Calculated properties

When CHCOH* dissociation to CCOH* + H* at the (211) surface of iridium is calculated with r²SCAN+rVV10//rev-vdW-DF2 (remark: the same calculation in rev-vdW-DF2 missed its lab check), the activation barrier from the adsorbed reactant is 0.66 eV and the energy of the transition state relative to the gas-phase reactant is -3.89 eV. We ran RPBE//rev-vdW-DF2 on splitting of Rh(CH2CHCH)(CO)2* into Rh(CO)2* and CH2CHCH* on the (111) face of rhodium with preadsorbed oxygen at 9.9 × 10¹⁴ cm⁻² (1.01 nm² cell) (remark: the layer rearranges into a higher form than its reference, and a lower one may exist; the search may have missed a lower arrangement of the layer) and found that its activation barrier from the adsorbed reactant is 1.34 eV and its reverse activation barrier from the separately adsorbed products is 1.60 eV. We ran optB88-vdW//rev-vdW-DF2 on the surface reaction Al(CH3)BrCl_ads → Al(CH3)Cl_ads + Br_ads on Al3Sc(111), Al/Sc termination (remark: the same calculation in rev-vdW-DF2 missed its lab check) and found that its activation barrier from the adsorbed reactant is 0.07 eV and its energy of the transition state relative to the gas-phase reactant is -1.82 eV. We ran optB88-vdW//rev-vdW-DF2 on the reaction CH2CN* → CHCN* + H* on Si-terminated CoSi2(111) (remark: the same calculation in rev-vdW-DF2 missed its lab check) and found that its activation barrier from the adsorbed reactant is 0.98 eV.